Computed values

- amorphous InGaZnO4 with a low mass density of 5.24 g cm⁻³, Zn atom (bonded to 5 O; to 4 O without the defect; 2.76 Å from the defect) at interstitial H (charge +1; as a hydroxyl; nearest metals Ga at 2.3 Å, Zn at 2.6 Å, Zn at 2.8 Å, Ga at 3.3 Å and In at 3.5 Å): DFT (r2SCAN) (remark: not checked against measurements; a learned potential made the glass; without the cell's charged background, about 0.2 eV higher per unit of positive charge; with the core hole its sign may differ) ΔEB(Zn 1s, initial state) with respect to the pristine-film Zn average 0.01 eV, initial-state ΔBE(Zn 1s) vs. the same atom without the defect 0.10 eV
- a free-standing (001) film of 8 cation layers cut from tetragonal (P42/nmc) HfO2, indexed on a 3.6 × 3.6 × 5.2 Å cell, with 2 H2O taken up on each face per 25 Å² cell: HSE06 on r2SCAN+rVV10 geometries (remark: not checked against measurements; it may have no barrier to the lower form; only metastable) E_rel w.r.t. monoclinic P21/c bulk and H2O(g) at 0 K 210.7 meV per cation
- Si (space group Fd-3m, #227), gallium on a silicon site at a coherent twin boundary (CTB) on (111), q = 0, impurity together with the carrier it contributes, as at high dopant concentration: HSE06 on r2SCAN geometries (VASP) (remark: not checked against measurements; the cell has little or no gap) ΔE_seg (site adjacent to the fault plane, nearest position, negative = segregation favored) -0.069 eV
- clean Ge(001)-2×1, reaction PH3(g) → PH2* + H* (dissociative adsorption; PH2 goes to the Ge atom and H to the P atom) at the two atoms of one dimer (bare Ge and bare P), 2.56 nm² cell: rev-vdW-DF2//r2SCAN+rVV10 (remark: r2SCAN+rVV10 missed its lab check on barriers) saddle-point energy relative to the separated reactants 0.06 eV, reverse barrier height Eb,rev 1.16 eV
- amorphous-phase SiO2, one CO2 molecule, one amorphous cell, at its Si9O9 ring bottleneck, nearest atom 2.2 Å from the center in the gas-free matrix, minimum penetrant–matrix distance C–O 2.49 Å: r2SCAN+rVV10 (remark: not checked against measurements; a learned potential made the glass) energy barrier for permeation from the gas phase to the highest saddle point on the most favourable path through the glass 0.47 eV, migration energy Em (deepest site to the peak of the lowest-barrier path across the glass) 0.94 eV, change in the permeation barrier due to zero-point motion 0.04 eV
- reaction Ru(MeCp)2(g) + 32/3 H2(g) → Ru(s) + 19/6 C2H4(g) + 17/3 CH4(g): r2SCAN+rVV10//rev-vdW-DF2 (remark: this method missed its lab check, putting depositions too far uphill) reaction energy (electronic) -6.16 eV, Gibbs free energy of reaction at 200 °C and 1 bar partial pressure of each gas -3.88 eV, Gibbs free energy of reaction at 300 °C and 1 bar partial pressure of each gas -3.72 eV, Gibbs free energy of reaction at 400 °C and 1 bar partial pressure of each gas -3.52 eV
- Al vacancy on Li-terminated L12 Al3Li(100), top atoms rearranged into the most stable geometry found in the bulk-terminated surface cell: PBEsol + transition-state theory with r2SCAN vibrations (remark: the same calculation in r2SCAN missed its lab check on pure metals' adatoms; this form of the face wouldn't be stable in equilibrium) base-10 logarithm of the defect diffusion coefficient (cm²/s) at 300 °C -6.7
- bare W(110), N atom (bonded to 2 C and Hf) of intact adsorbed Hf(NMe2)4, coverage 0.88 per nm²: r2SCAN+rVV10 (remark: at best metastable, as a reacted form is lower) min. N-C bond distance 1.44 Å, distance from N to its farthest bonded C neighbor 1.45 Å, nitrogen–hafnium bond length 2.07 Å, vertical offset Δz from the highest non-H atom of the pre-adsorption surface 4.7 Å
- amorphous Al2O3 with a surface OH density of 7.2 nm⁻², surface O atom (bonded to O and 2 Al; 2.3 Å below the adsorbate-free surface's top heavy atom) beside reacted F2 (split into 2 × F (on Al)), 0.90 nm⁻² coverage: r2SCAN on r2SCAN+rVV10 geometries (remark: one small patch, and a learned potential made the glass; the surface is metastable, as it has a lower form; other products may be lower) O Bader charge (ground state) -0.88 e
- gaseous Ru(PH3), name: (phosphine)ruthenium: ωB97M-V//ωB97X-D3(BJ) (remark: a ground state's spin is unsure; spin-contaminated) Ru 4d contribution to the orbital occupied by the extra electron at the optimized anion geometry 99 %, RMS radius of the excess-electron orbital in the relaxed anion 1.1 Å
- porous organosilicate glass (SiCOH) with a CH3:Si ratio of 2:3 (Si27C18O45H54 model), one Xe atom, lowest-energy site in one cell, centered 3.23 Å from the nearest atom of the pristine glass, shortest contact Xe–H 3.27 Å: PBE0-D3(BJ) on r2SCAN+rVV10 geometries (remark: not checked against measurements; the glass is a bond-switching model) solution energy E_sol (gas-phase reference, negative = bound) -0.29 eV
- HfZrO4 (space group Pc, #7), Y substitutional on Hf (Y(Hf)), net magnetization 2 μB (q = +1), 1 μB (q = 0), metastable geometry for q = 0: DD-r2SCAN (remark: the same atoms are lower as another defect) generalized coordinate change ΔQ, charge states +1/0 3.28 amu^½ Å, peak atomic displacement for the +1/0 charge-state pair 0.15 Å
- gaseous SiH2(NsBu2), name: (di-sec-butylamido)dihydridosilicon: ωB97X-D3(BJ) Hirshfeld charge of the silicon atom 0.18 e, q_Hirshfeld of each terminal H on the central Si -0.08 e, Hirshfeld charge on the di-sec-butylamido ligand -0.02 e, integrated spin density on the Si atom (Hirshfeld partitioning) 0.68, Hirshfeld spin density on each terminal H of the central Si atom 0.05, Hirshfeld spin population on the di-sec-butylamido ligand 0.20